Simulation summary

ωB97M-V//r2SCAN+rVV10 predicts that the reaction O-H* + Ru(cymene)(chd) → O-Ru(chd)(cymene·H)* (Ru(cymene)(chd) = (1,3-cyclohexadiene)(p-cymene)ruthenium) at a full inhibitor layer of acetic acid (bound by AcOH + OH* → C2H3O2* + H2O; 0.7 per nm²) on methyl-functionalized amorphous SiO2 (model of SiOCH) with 2.8 Si-CH3/nm² and 1.4 OH/nm² (1.45 nm² supercell) (remark: not checked against measurements; one patch of a glass that a learned potential made; the slab may have a lower form) has an energy change of reaction from isolated reactants to adsorbed products of 0.74 eV.

RPBE//r2SCAN+rVV10 gives the removal of one surface atom as H2O(g) on hydroxylated α-Al2O3(0001) with 15.3 bridging OH/nm², after adsorption of 5.8 HF/nm² (1.37 nm² surface cell) (remark: not checked against measurements; a rebuilt layer, which a real surface needn't reach; an upper bound) a removal energy at the easiest site found, with any ligands taken from the surface of 0.39 eV.

RPBE//r2SCAN+rVV10 gives the ligand transfer O* + Hhfac → O-H* + hfac*, which hands hfac to a top Hf atom (originally bonded to 5 O) on bare a-HfO2 slab (1.19 nm² surface cell) (remark: not checked against measurements; one patch of a glass that a learned potential made) a reactant adsorption energy before reaction (negative means binding) of -0.08 eV and a reaction energy from the separated reactants to the product of -1.22 eV.

PBEsol on r2SCAN+rVV10 geometries gives a Pca2_1 Hf0.5Zr0.5O2 (111) slab in vacuum (5 cation layers) (polar axis along c, alternating Hf and Zr planes, 2 OH⁻ adsorbed on the positive surface and 2 H⁺ on the negative surface per 45 Å² cell) (remark: not checked against measurements) an energy of the uncleaved crystal above the bulk monoclinic phase (space group P21/c) of 55.2 meV per cation.

B3LYP-D4/C-PCM gives the second transition state in the aqueous cleavage of the Si-O bond of Si(OH)2-O in the ring Si(OH)2O(Si(OH)2O)3 (a cluster model of SiO2) by acid hydrolysis with H3O⁺ (3 further explicit waters, etchant at 1 mol/L, associative path; at this point: H transfer) a Si–O(leaving group) distance of 1.842 angstrom and a modulus of the imaginary frequency ωi of 560 1/cm.

r2SCAN+rVV10//rev-vdW-DF2 predicts that SiF2I2/δ-Ni2Si(100) (Ni-terminated, axes b < a < c) (remark: the same calculation in rev-vdW-DF2 missed its lab check on binding energies) has a free energy of adsorption with harmonic vibrational contributions at 200 °C and 10 Pa of -0.29 eV, a free energy of adsorption with harmonic vibrational contributions at 300 °C and 10 Pa of -0.03 eV and a free energy of adsorption with harmonic vibrational contributions at 400 °C and 10 Pa of 0.24 eV.

CCSD(T)//ωB97X-D3(BJ) predicts that the gas-phase dissociative ionization e⁻ + TiCpMe2 → TiCpMe + CH3⁺ + 2 e⁻ (remark: not checked against measurements) has a minimum energy thermochemically required for the reaction at 0 K of 12.40 eV.

RPBE//r2SCAN+rVV10 gives the reaction 1/2 Cl2(g) → Cl(surface) on Cl-covered NiAl(110) at a coverage of 1.1 Cl atoms/nm², starting from the clean surface (0.92 nm² surface cell) (remark: r2SCAN+rVV10 missed its lab check) a ΔEr averaged over coverage from 0 to this value of -1.40 eV.

LAK on r2SCAN geometries gives a Zn atom (bonded to 4 O at 1.94 to 2.08 Å) in amorphous In-Ga-Zn oxide (In:Ga:Zn = 1:1:4) (defect-free, quenched sample 4) (remark: such values missed their lab check; a learned potential made the glass) a ⁶⁷Zn C_Q of -13.4 MHz.

ωB97M-V//ωB97X-D3(BJ) predicts that gaseous SeH(SH) (name: hydrido(sulfanyl)selenium) has a contribution of selenium 4p atomic orbitals to the molecular orbital that loses an electron on vertical ionization of 92 % and an RMS radius of the vertically ionized orbital of 1.5 angstrom.

PBEsol gives cubic Laves phase LaIr2 (after r2SCAN structural relaxation) a mean Fermi velocity vF of 3.76 ×10⁵ m/s.

B3LYP-D4/C-PCM gives the first transition state in the aqueous cleavage of the Ge-O bond of GeCl(OH)2-OGeH3 (a cluster model of GeO2) by H3PO4 (3 further explicit waters, etchant at 1 mol/L, associative path; at this point: Ge-O forms) a Ge–O(leaving group) distance of 1.777 angstrom, a modulus of the imaginary frequency ωi of 65 1/cm, a germanium–oxygen separation along the forming bond of 2.609 angstrom and a bond angle between the attacking and departing groups of 81 deg.